First-principles data

formula & symmetry & functional & remark & E_form [eV per atom] \\
\hline
ordered Cu3Sn0.5Ge0.5 & P4/mmm & DFT (LDA) & doubtful: it includes the strain energy of another functional's geometry & 0.0 \\